Within DFT (r2SCAN), V3Mn3C4 [C2/m] is found to have a volume of 10.2 Å³ per atom.
Sr3Sc2O6 [Cmcm] was studied in hybrid DFT (HSE06), where its volume equals 15.0 Å³ per atom.
Within r2SCAN+U+rVV10, Rb2CuFeCl6 [Fm-3m] is found to have a volume of 23.4 Å³ per atom.
Within DFT (r2SCAN), Sc2TiAl [Cmcm] is found to have a volume of 20.2 Å³ per atom.
Within DFT (r2SCAN), Cu2ZrO5 [Cc] is found to have a volume of 10.7 Å³ per atom.
K42Ag10MnTe27 [C2] was studied in DFT (r2SCAN), where its volume equals 42.9 Å³ per atom.
Within DFT (r2SCAN), CrAg [P4/nmm] is found to have a volume of 16.2 Å³ per atom.
Within r2SCAN+U, Na2FeIrO6 [P21/c] is found to have a volume of 10.9 Å³ per atom.
Within DFT (r2SCAN), Ba2CuCoN2 [P21/c] is found to have a volume of 20.7 Å³ per atom.
Within r2SCAN+U, FeRhO3 [P63/mmc] is found to have a volume of 10.8 Å³ per atom.
B28C3 [P1] was studied in SCAN, where its volume equals 7.2 Å³ per atom.
Sr2YCoO5 [P1] was studied in r2SCAN+U, where its volume equals 13.2 Å³ per atom.